Solute Fe atoms in copper (Cu) (space group No. 225) was studied in DFT-r2SCAN (remark: this method missed its lab check on differences between solutes), where its equilibrium activation energy of diffusion by vacancies, from its most stable site equals 1.93 eV.
Within PBEsol on r2SCAN geometries, solute Ni atoms in molybdenum (Mo) (space group No. 229) (remark: the same calculation in r2SCAN missed its lab check on differences between solutes) is found to have an equilibrium activation energy of diffusion by vacancies, from its most stable site of 3.81 eV.